Simulation summary

- OH-terminated amorphous SiO2 (4.1 OH nm⁻²), tetrakis(dimethylamido)molybdenum adsorbed on a full inhibitor layer of bis(dimethylamino)dimethylsilane (bound by SiMe2(NMe2)2 + H* → SiC4H12N* + C2H7N; 2.1 per nm²), less one molecule per cell,, 1.45 nm² supercell: transition-state theory on r2SCAN+rVV10 (remark: not checked against measurements; one patch of a glass that a learned potential made; the reference layer relaxed to a lower form; the slab has a lower form; with estimated vibrations) log10 of the rate constant of molecular desorption in s⁻¹ (150 °C) 11.7
- clean (111) surface of copper, bis(ethylcyclopentadienyl)ruthenium adsorbed on a full inhibitor layer of butylphosphonic acid (bound by BuPO3H2 → PC4H10O3* + ½ H2; 5.4 per nm²), less one molecule per cell,, 1.48 nm² supercell: transition-state theory on r2SCAN+rVV10 (remark: not checked against measurements; the reference layer relaxed to a lower form; with estimated vibrations) log10 of the rate constant of molecular desorption in s⁻¹ (150 °C) 12.6
- bare Ru(0001), bis(acetylacetonato)dicarbonylruthenium adsorbed on a full inhibitor layer of bis(dimethylamino)dimethylsilane (bound by SiMe2(NMe2)2 → SiC6H17N2* + ½ H2; 1.9 per nm²), 1.57 nm² cell: transition-state theory on rev-vdW-DF2//r2SCAN+rVV10 (remark: not checked against measurements; with estimated vibrations) log10 of the rate constant of molecular desorption in s⁻¹ (150 °C) 12.6
- amorphous WO3 slab with a surface OH density of 4.1 per nm², modeling the native oxide on tungsten, MoO2Cl2 adsorbed on a full inhibitor layer of trimethoxy(propyl)silane (bound by Si(nPr)(OMe)3 + H* → SiC5H13O2* + CH4O; 2.0 per nm²), less one molecule per cell,, 1.46 nm² supercell: transition-state theory on ωB97M-V//r2SCAN+rVV10 (remark: not checked against measurements; one patch of a glass that a learned potential made; with estimated vibrations) log10 of the rate constant of molecular desorption in s⁻¹ (250 °C) 12.0
- bare TiN(100) slab, tris(methylcyclopentadienyl)yttrium adsorbed on a full inhibitor layer of aniline (bound by aniline → C6H6N* + ½ H2; 4.5 per nm²), 1.78 nm² supercell: transition-state theory on r2SCAN+rVV10 (remark: not checked against measurements; with estimated vibrations) log10 of the rate constant of molecular desorption in s⁻¹ (150 °C) 12.9
- clean (110) surface of tungsten, (cyclopentadienyl)tris(dimethylamido)hafnium adsorbed on a full inhibitor layer of butanethiol (bound by BuSH → C4H9S* + ½ H2; 6.1 per nm²), 1.48 nm² supercell: transition-state theory on optB88-vdW//r2SCAN+rVV10 (remark: not checked against measurements; with estimated vibrations) log10 of the rate constant of molecular desorption in s⁻¹ (150 °C) 11.8
- Si0.5Ge0.5(100)-(2×1), with one H on each dimer atom, tricarbonyl(2,3-dimethylbutadiene)ruthenium adsorbed, 1.22 nm² cell: transition-state theory on optB88-vdW//r2SCAN+rVV10 (remark: not checked against measurements; one random arrangement of the alloy) log10 of the rate constant of molecular desorption in s⁻¹ (150 °C) 10.4, log10 of the rate constant of molecular desorption in s⁻¹ (250 °C) 11.9, log10 of the rate constant of molecular desorption in s⁻¹ (350 °C) 12.8
- amorphous Si3N4 with 4.3 NH2 and 4.3 NH per nm², bis(ethylcyclopentadienyl)ruthenium adsorbed on a full inhibitor layer of octylphosphonic acid (bound by OctPO3H2 + NH2* → PC8H18O3* + NH3; 4.3 per nm²), less one molecule per cell,, 1.16 nm² cell: transition-state theory on HSE06-D3(BJ)//r2SCAN+rVV10 (remark: not checked against measurements; one patch of a glass that a learned potential made; the reference layer relaxed to a lower form; the slab has a lower form; with estimated vibrations) log10 of the rate constant of molecular desorption in s⁻¹ (150 °C) 12.2
- hydroxylated (-111) surface of monoclinic HfO2 with terminal and bridging OH coverages of 2.3 and 2.3 nm⁻², respectively, HfCl4 adsorbed on a full inhibitor layer of aniline (bound by aniline + OH* → C6H6N* + H2O; 4.6 per nm²), 1.31 nm² supercell: transition-state theory on ωB97M-V//r2SCAN+rVV10 (remark: not checked against measurements; with estimated vibrations) log10 of the rate constant of molecular desorption in s⁻¹ (150 °C) 12.5
- amorphous Al2O3 with 7.2 OH per nm², trimethylindium adsorbed on a full inhibitor layer of aniline (bound by aniline + OH* → C6H6N* + H2O; 4.5 per nm²), 1.11 nm² cell: transition-state theory on rev-vdW-DF2//r2SCAN+rVV10 (remark: not checked against measurements; one patch of a glass that a learned potential made; the slab has a lower form; with estimated vibrations) log10 of the rate constant of molecular desorption in s⁻¹ (150 °C) 12.9
- OH-terminated hexagonal La2O3(0001) at a coverage of 10.0 OH nm⁻², (cyclopentadienyl)tris(dimethylamido)hafnium adsorbed, 1.20 nm² supercell: transition-state theory on rev-vdW-DF2//r2SCAN+rVV10 (remark: not checked against measurements; includes a rearrangement of the surface; the slab has a lower form; the surface has many forms, and lower ones may exist) log10 of the rate constant of molecular desorption in s⁻¹ (150 °C) 11.9
- Mo(110) + (2×1)-O(3-fold hollow) at θ = 1/2, bis(ethylcyclopentadienyl)ruthenium adsorbed on a full inhibitor layer of butanethiol (bound by BuSH → C4H9S* + ½ H2; 5.0 per nm²), less one molecule per cell,, 1.82 nm² supercell: transition-state theory on optB88-vdW//r2SCAN+rVV10 (remark: not checked against measurements; a better pose may have been missed; the reference layer relaxed to a lower form; with estimated vibrations) log10 of the rate constant of molecular desorption in s⁻¹ (150 °C) 9.5, log10 of the rate constant of molecular desorption in s⁻¹ (250 °C) 11.2, log10 of the rate constant of molecular desorption in s⁻¹ (350 °C) 12.3